Calculations on Zn3CoF8 in C2/m with MACE-MPA-0 (machine-learned potential) yield a Debye temperature derived from elastic moduli of 418.3 K.

Calculations on Ti2Ni2CuAl5 in P4/mbm with DFT-PBEsol yield a mean atomic volume of 14 A^3/atom.

Calculations on a Sb dopant on a P site (Sb_P) in Sc6P2S3O in P-1 (site fraction 1/6) with DFT-PBEsol yield a substitution energy E_sub of 2.4 eV.

With hybrid DFT (HSE06), we obtain for the Nb2Co3Cu (010) surface in Ama2 (8.2 Å thick) a computed energy gap of 0.0 eV.